Calculated properties

1. orthorhombic Cd₃HgS₂Se₂ (Pmm2): PET-OMat-S (machine-learned potential) (remark: without LO-TO splitting) highest Γ-point phonon frequency 259 1/cm
2. tetragonal calcium digermanide (I4/mmm): MACE-MPA-0 (machine-learned potential) heat of formation -0.32 eV per atom